Calculated properties

Crystal	System	Method	Remark	Result
WF₆ adsorbed on α-cristobalite SiO₂(101) with 4.9 NH₂ per nm²	coverage 0.61 × 10¹⁴ cm⁻², molecular state	r2SCAN+rVV10	not checked against measurements; the surface is metastable, as it has a lower form	energy of adsorption, negative when adsorption is favorable -0.94 eV
amorphous In-Zn oxide (In:Zn = 1:2)	O atom (of a hydroxyl; neighbours Zn at 1.97 Å (which has 4 O), Zn at 2.13 Å (5 O), In at 2.41 Å (6 O); H at 0.972 Å; 0.97 Å from the defect) at interstitial H (charge -1; as a hydroxyl; nearest metals Zn at 2.5 Å, Zn at 2.5 Å, In at 2.7 Å, In at 2.9 Å and Zn at 3.0 Å)	HSE06 ΔSCF on r2SCAN geometries	a learned potential made the glass; it may ionize in a larger cell; metals trap two of the electrons, and in HSE06 such forms are almost never as stable as charge +1; includes a lasting rearrangement of the glass; without the cell's charged background, about 0.2 eV higher per unit of positive charge	ΔBE(O 1s) relative to the O mean in the defect-free film 2.05 eV
the reaction MoOCl4(g) + 4 Al(CH3)3(g) → Mo(s) + 4 Al(CH3)2Cl(g) + CO(g) + 3 CH4(g)	-	CCSD(T) with measured sublimation enthalpies	-	ΔH(298 K) of reaction -5.96 eV
N vacancy near the interface of SiO2 on Si3N4 (model 2)	at a depth of 6.3 Å in amorphous Si₃N₄ from interface 2, 3-fold coordinated by Si	HSE06 hybrid DFT	one site in one model; the glass itself may hold the carrier; the defect moves or rebonds away from this site; not converged with the cell's size; this method missed its lab check	(-1/-3) charge transition level above the VBM of amorphous Si₃N₄ 4.09 eV; E_C − E_t (-1/-3, a-Si₃N₄) 0.35 eV; (-1/-3) charge transition level above the VBM of amorphous SiO₂ 6.70 eV; E_C − E_t (-1/-3, a-SiO₂) 0.77 eV